Simulation summary

At the HSE06 level, an As-on-O substitution in baddeleyite-type hafnium dioxide (3-coordinate O site, mean O–Hf bond length 2.08 Å, spin-only moments 1 μB (charge 0) and 0 μB (charge -1)) (remark: one charge is never the lowest (negative U); the host also self-traps holes; from an extrapolated curve; such barriers missed their lab check, and real ones can be far lower) shows a classical capture barrier from the configuration-coordinate curves (hole capture at charge -1) of 2.08 eV.